DFT results

We ran r²SCAN+D3(BJ) on a Si atom occupying a Ga lattice site (site 1 of 2) in Cu<sub>11</sub>Ga<sub>3</sub> (space group Pm, monoclinic) (1 in 6) and found that its density of states within about 0.4 eV of the Fermi level is 0.277 states/eV per atom. We ran HSE06 on a Sn atom occupying a Fe lattice site in Rb<sub>3</sub>FeO<sub>3</sub> (space group C2/m, monoclinic) (1 in 6) and found that its calculated widest gap near the Fermi level is 1.362 eV, its calculated gap between filled and empty levels is 1.319 eV, its net spin moment of the cell is 4 μB and its largest spin moment on one atom is 3.855 μB. When a neutral Si vacancy in TiSiC2 (space group P-4m2) (32-atom cell) is calculated with r2SCAN, the mean outward shift of the defect site's first shell of neighbours is 0.361 Å and the largest shift of a host atom is 0.366 Å. When the (010) PtPd<sub>5</sub>Cu<sub>6</sub> surface (space group Cmmm, orthorhombic) (18.9 Å film) is calculated with r2SCAN, the mean distance to the nearest neighbour is 2.571 Å, the distance between the film's outermost nuclei is 16.85 Å and the shortest distance between two atoms is 2.559 Å.